Computed values

At the r²SCAN+D3(BJ) level, tetragonal GeS$_2$ (P4$_2$/nmc) (external pressure of 3 GPa) shows a hole mass (harmonic mean over directions) of 1.167 m_e.
At the LMBJ level, monoclinic BaNa$_2$GeSSe$_3$ (Cm) (under biaxial strain of -1% in the (001) plane) shows a hole mass (harmonic mean over directions) of 1.285 m_e.
At the rVV10 level, orthorhombic C$_2$N$_2$Te$_3$ (Pnma) (remark: doubtful) shows a hole mass (harmonic mean over directions) of 0.726 m_e.
According to PBEsol, BeSc2SiN4 (I-42m) has a hole mass (harmonic mean over directions) of 1.742 m_e, a shear modulus (Hill average) of 45.52 GPa, a Young's modulus (Hill average) of 125.0 GPa, an elastic constant C11 of 200.2 GPa and an elastic constant C12 of 145.0 GPa.
According to r²SCAN+D3(BJ), C₁₂H₈AgN₅O₃ (C2, monoclinic) (under 4 GPa) (remark: doubtful) has a hole mass (harmonic mean over directions) of 3.917 m_e.
According to r²SCAN+D3(BJ), RuN3O3Br (P63mc) (on the lattice of FeN3O3Br) has a hole mass (harmonic mean over directions) of 2.154 m_e.
According to PBEsol, trigonal Mg$_3$Cd$_3$S$_4$Se$_2$ (P3m1) has a hole mass (harmonic mean over directions) of 0.454 m_e.
At the PBEsol level, tetragonal MgScAlTe$_4$ (I-4) (under uniaxial strain of -0.5% in the [110] direction) (remark: doubtful) shows a hole mass (harmonic mean over directions) of 0.972 m_e.
At the PBEsol level, rhombohedral RbRhSe$_2$ (R-3m) shows a hole mass (harmonic mean over directions) of 1.021 m_e, a shear modulus (Hill average) of 31.06 GPa, a Young's modulus (Hill average) of 79.18 GPa, an elastic constant C11 of 124.9 GPa and an elastic constant C12 of 38.40 GPa.
At the WC level, trigonal LiCaLuF$_6$ (P3) (remark: doubtful) shows a hole mass (harmonic mean over directions) of 7.725 m_e.
At the r²SCAN-L level, trigonal HgO (P3$_2$21) (under biaxial strain of +0.75% in the (10-10) plane) (remark: doubtful) shows a hole mass (harmonic mean over directions) of 2.055 m_e.
At the PBEsol level, cubic LiVRhTl (F-43m) shows a hole mass (harmonic mean over directions) of 0.307 m_e, a shear modulus (Hill average) of 37.21 GPa, a Young's modulus (Hill average) of 102.6 GPa, an elastic constant C11 of 173.1 GPa and an elastic constant C12 of 124.5 GPa.
According to r2SCAN, tetragonal Cd$_2$GeSiN$_4$ (I-4) has a hole mass (harmonic mean over directions) of 1.097 m_e.
According to LDA, triclinic C$_{14}$H$_{14}$N$_4$O$_4$ (P-1) (external pressure of 2 GPa) (remark: doubtful) has a hole mass (harmonic mean over directions) of 7.361 m_e.
According to LDA, Ac2SiI2 (P-3m1) (+2% biaxial strain in the (0001) plane) has a hole mass (harmonic mean over directions) of 0.445 m_e.
According to r²SCAN+D4, monoclinic Bi$_2$S$_3$ (P2$_1$/m) has a hole mass (harmonic mean over directions) of 0.708 m_e and a median energy of the optical transitions of 3.631 eV.